{"compound": "ScMnSi", "space_group": "P-62m", "method": "DFT-r2SCAN", "formation energy per atom [eV per atom]": -0.67}
{"compound": "Y2Fe3Ru", "space_group": "R-3m", "system": "(11-23) surface", "method": "DFT-r2SCAN", "surface energy [J/m^2]": 1.65}